At the DFT (r2SCAN) level, LiGaSTe (Cc) shows a shear modulus (Hill average) of 18.59 GPa, a Young's modulus (Hill average) of 47.84 GPa, a Poisson's ratio (Hill average) of 0.287, a longitudinal speed of sound in a polycrystal of 3.952 km/s and a transverse speed of sound in a polycrystal of 2.162 km/s.
At the PET-OMAD-S (machine-learned potential) level, Sc2Y2GaSb5 (R-3m) shows a shear modulus (Hill average) of 22.50 GPa, a Young's modulus (Hill average) of 60.32 GPa, an elastic constant C11 of 87.78 GPa, an elastic constant C12 of 46.14 GPa, an elastic constant C13 of 52.94 GPa and an elastic constant C33 of 88.67 GPa.
According to PET-OMat-S (machine-learned potential), CaCo2O3 (Cmmm, No. 65) has a shear modulus (Hill average) of 32.49 GPa, a Young's modulus (Hill average) of 87.06 GPa, a highest zone-centre vibration of the computed cell of 620.1 cm⁻¹, a Poisson's ratio (Hill average) of 0.340, a longitudinal speed of sound in a polycrystal of 5.478 km/s and a transverse speed of sound in a polycrystal of 2.698 km/s.
According to SevenNet-l3i5 (machine-learned potential), MnRh2Se4 (C2/m, No. 12) has a shear modulus (Hill average) of 17.61 GPa, a Young's modulus (Hill average) of 45.62 GPa, a Poisson's ratio (Hill average) of 0.295, a longitudinal speed of sound in a polycrystal of 3.017 km/s, a transverse speed of sound in a polycrystal of 1.626 km/s and an elastic Debye temperature of 197.3 K.
At the SevenNet-0 (machine-learned potential) level, Cs2Ag3I2Br3 (C2/m) shows a shear modulus (Hill average) of 3.77 GPa, a Young's modulus (Hill average) of 9.79 GPa, a Poisson's ratio (Hill average) of 0.297, a longitudinal speed of sound in a polycrystal of 1.686 km/s, a transverse speed of sound in a polycrystal of 0.907 km/s and an elastic Debye temperature of 88.75 K.
According to EAM (force field), AuCu2Al (P21/m) has a shear modulus (Hill average) of 28.72 GPa, a Young's modulus (Hill average) of 79.56 GPa, an energy relative to the P4/mmm structure of 11.76 meV/atom, a Poisson's ratio (Hill average) of 0.385, a longitudinal speed of sound in a polycrystal of 3.923 km/s and a transverse speed of sound in a polycrystal of 1.697 km/s.
According to DFT (r2SCAN), NiMoCl6 (R-3) has a shear modulus (Hill average) of 28.32 GPa, a Young's modulus (Hill average) of 68.12 GPa, an elastic constant C11 of 66.43 GPa, an elastic constant C12 of 12.82 GPa, an elastic constant C13 of 25.63 GPa and an elastic constant C33 of 91.51 GPa.
According to DFT-PBEsol, Ag2In2S3Te (C2, No. 5) has a shear modulus (Hill average) of 15.36 GPa, a Young's modulus (Hill average) of 42.22 GPa, a Poisson's ratio (Hill average) of 0.375, a longitudinal speed of sound in a polycrystal of 3.776 km/s and a transverse speed of sound in a polycrystal of 1.690 km/s.